Simulation summary

According to HSE06-D3(BJ)//r2SCAN+rVV10, the reaction NH2* → NH* + H* (decomposition of an adsorbed fragment; the group's H moves to a surface C atom that is bonded to its site) at two bonded surface atoms (C-NH2 and bare C) on diamond(110) with H covering the rest of the surface (computational cell spanning 1.07 nm^2) (remark: not checked against measurements) has a total-energy change on reaction of 0.02 eV.

According to optB88-vdW//rev-vdW-DF2, RuCl4* + AlH3* -> AlH3Cl* + RuCl3* on Al/Ru-terminated RuAl (110) (remark: this method puts whole depositions too far uphill) has a reaction energy for separately adsorbed reactants and products of 0.71 eV.

At the rev-vdW-DF2 on r2SCAN+rVV10 geometries level, the reaction Al-O + H2 → Al-H + H-O of one molecule with one Al-O bond in amorphous Al3O3N (at one 1.74 Å bond picked for a low transition state, with the attacked Al bonded to 3 O and 1 N, and the leaving O to 3 Al at angles of 117° and 126° to the bond) (remark: the same calculation in r2SCAN+rVV10 missed its lab check on reaction energies; a learned potential made the glass; other bonds change too; the search is unsure in glasses with a metal; the attacked bond doesn't fully break) shows a ΔE_rxn (vs. free molecule + empty glass, negative = favourable) of 1.14 eV.

At the r2SCAN+rVV10//rev-vdW-DF2 level, MeCp(ads) + O(ads) → cyclo[C(CH2)CHCHCHCH](ads) + OH(ads) on Rh(100) (remark: not checked against measurements) shows a reaction energy for separately adsorbed reactants and products of -0.40 eV.

At the rev-vdW-DF2//r2SCAN+rVV10 level, the reaction F* + H* → HF(g) (recombinative desorption) at two bonded surface atoms (Ge-F and Ge-H) on H/Ge(110) surface, H-covered everywhere but the reaction site (1.36 nm² simulation cell) (remark: not checked against measurements) shows an energy change of reaction, final state = separated products of 1.40 eV, a pre-desorption reaction energy (to adsorbed products) of 1.10 eV and a product desorption energy of 0.30 eV.

At the HSE06-D3(BJ)//r2SCAN+rVV10 level, the reaction O-H* + Ta(NMe2)5 → O-Ta(NMe2)4* + HNMe2 (first ligand exchange) on hydroxylated m-ZrO2(-111) surface with 4.5 nm⁻² of bridging OH (computational cell spanning 1.33 nm^2) (remark: not checked against measurements) shows a reaction energy after byproduct desorption, relative to the separated reactants of -1.86 eV, a reaction energy from separated reactants to separated products at the most favorable site found of -2.50 eV, a net energy change for adsorption plus surface reaction, starting from separated reactants and excluding product desorption of -2.64 eV and a gaseous product desorption energy of 0.77 eV.

According to RPBE//rev-vdW-DF2, the reaction HfCp(NH)Cl* → HfCp(NH)* + Cl* on Hf/N-terminated HfN(100) (remark: this method puts whole depositions too far uphill) has a reaction energy for separately adsorbed reactants and products of 0.07 eV.

At the RPBE//rev-vdW-DF2 level, the reaction Si3H8* → SiH3SiH2* + SiH3* on Ni-terminated δ-Ni2Si(100) (axes b < a < c) precovered with 5.7 CO per nm² (periodic surface cell of 1.05 square nanometres) (remark: not checked against measurements; the layer rearranges into a higher form than its reference, and a lower one may exist; it may split as it lands) shows a reaction energy for separately adsorbed reactants and products of -0.73 eV.

According to rev-vdW-DF2, the reaction TiCpCl* → TiCl* + (Cp)* on Si/Ti-terminated Ti5Si3(0001) (remark: this method puts whole depositions too far uphill; the program warned about an electronic state) has a reaction energy for separately adsorbed reactants and products of 0.27 eV.

At the optB88-vdW//rev-vdW-DF2 level, the dissociation of Ir(hfac)(CO)* into Ir(CO)* and hfac* on Ir(100) (hfac: hexafluoroacetylacetonate) (remark: this method puts whole depositions too far uphill; a bond is so stretched that an adsorbate may be little more than its pieces) shows a reaction energy for separately adsorbed reactants and products of -0.09 eV.

According to optB88-vdW//rev-vdW-DF2, the reaction Al(dmap)(CH3)* → Al(CH3)* + dmap* on Al/Cu-terminated η2-CuAl(001) (axes b < c < a) (dmap: 1-dimethylamino-2-propoxide) (remark: this method puts whole depositions too far uphill) has a reaction energy for separately adsorbed reactants and products of 0.33 eV.

According to r2SCAN on r2SCAN+rVV10 geometries, the reaction Ti-O + HCl → Ti-Cl + H-O of one molecule with one Ti-O bond in SrTiO3 in non-crystalline form (single representative site, bond length 1.83 Å, nearest neighbors 5 O for the attacked Ti and 2 Ti and 2 Sr for the leaving O, whose other bonds lie at 90°, 94° and 129° to the breaking bond) (remark: the same calculation in r2SCAN+rVV10 missed its lab check on reaction energies; a learned potential made the glass; other bonds change too; the search is unsure in glasses with a metal; the molecule falls apart with no barrier; the attacked bond doesn't fully break) has a ΔE_rxn (vs. free molecule + empty glass, negative = favourable) of 0.56 eV.